NaHF2 (R-3m), holes / HSE06 + SOC / Seebeck coefficient at 600 K (doping 1e+18 per cm³) 879 μV/K / Seebeck coefficient at 600 K (doping 1e+19 per cm³) 680 μV/K / Seebeck coefficient at 600 K (doping 1e+20 per cm³) 482 μV/K / Seebeck coefficient at 600 K (doping 1e+21 per cm³) 286 μV/K
Ga$_{4}$GeSb$_{2}$Se (I$\bar{4}$2m), holes / HSE06 + SOC / Seebeck coefficient at 600 K (doping 1e+18 per cm³) 514 μV/K / Seebeck coefficient at 600 K (doping 1e+19 per cm³) 329 μV/K / Seebeck coefficient at 600 K (doping 1e+20 per cm³) 164 μV/K / Seebeck coefficient at 600 K (doping 1e+21 per cm³) 67 μV/K
CuN$_{2}$H$_{6}$Br (C2/c), holes / HSE06 + SOC / Seebeck coefficient at 600 K (doping 1e+18 per cm³) 672 μV/K / Seebeck coefficient at 600 K (doping 1e+19 per cm³) 474 μV/K / Seebeck coefficient at 600 K (doping 1e+20 per cm³) 276 μV/K / Seebeck coefficient at 600 K (doping 1e+21 per cm³) 96 μV/K
La$_{2}$SrS$_{2}$F$_{4}$ (I4/mmm), holes / r²SCAN + SOC / Seebeck coefficient at 600 K (doping 1e+18 per cm³) 683 μV/K / Seebeck coefficient at 600 K (doping 1e+19 per cm³) 485 μV/K / Seebeck coefficient at 600 K (doping 1e+20 per cm³) 295 μV/K / Seebeck coefficient at 600 K (doping 1e+21 per cm³) 152 μV/K
β-SiB$_{3}$, electrons / HSE06 + SOC / Seebeck coefficient at 600 K (doping 1e+18 per cm³) -613 μV/K / Seebeck coefficient at 600 K (doping 1e+19 per cm³) -415 μV/K / Seebeck coefficient at 600 K (doping 1e+20 per cm³) -224 μV/K / Seebeck coefficient at 600 K (doping 1e+21 per cm³) -63 μV/K
rock-salt LaP, holes / HSE06 + SOC / Seebeck coefficient at 600 K (doping 1e+18 per cm³) -78 μV/K / Seebeck coefficient at 600 K (doping 1e+19 per cm³) -4 μV/K / Seebeck coefficient at 600 K (doping 1e+20 per cm³) 163 μV/K / Seebeck coefficient at 600 K (doping 1e+21 per cm³) 94 μV/K
MoO$_{3}$ (Cmcm), holes / r²SCAN + SOC (remark: The undoped crystal's own electrons and holes change the coefficient by 10 μV/K or more up to 10¹⁸ per cm³ at 300 K, up to 10²⁰ at 600 K and up to 10²⁰ at 900 K, and the second set's often at heavier doping and lower temperature too. Those values, of which some even have their sign reversed, hang on the gap, and on giving electrons and holes the same relaxation time. r2SCAN usually makes a gap too narrow. HSE06 gives these bands a gap of 1.10 eV) / Seebeck coefficient at 600 K (doping 1e+18 per cm³) -219 μV/K / Seebeck coefficient at 600 K (doping 1e+19 per cm³) -53 μV/K / Seebeck coefficient at 600 K (doping 1e+20 per cm³) 314 μV/K / Seebeck coefficient at 600 K (doping 1e+21 per cm³) 143 μV/K
monoclinic Nb$_{2}$Ca$_{2}$O$_{7}$, electrons / HSE06 + SOC / Seebeck coefficient at 600 K (doping 1e+18 per cm³) -668 μV/K / Seebeck coefficient at 600 K (doping 1e+19 per cm³) -470 μV/K / Seebeck coefficient at 600 K (doping 1e+20 per cm³) -277 μV/K / Seebeck coefficient at 600 K (doping 1e+21 per cm³) -121 μV/K